## 4H-SiC (P63mc), fluorine incorporated on the carbon sublattice next to a silicon-site vacancy, lowest-energy configuration for each charge state
DD-r2SCAN results
remark: not checked against measurements
relaxation volume ΔV_rel of the 0 charge state: 3.5 Å3
slope of the defect formation energy versus biaxial strain in the (001) plane (tensile positive) for charge state 0: -58 meV/%
rate of change of the formation energy with uniaxial-stress tensile strain along [100], q = 0, lowest value over orientations: -44 meV/%
strain derivative of the defect formation energy for uniaxial stress along [100] (tensile strain positive), charge state 0, maximum over defect orientations: 10 meV/%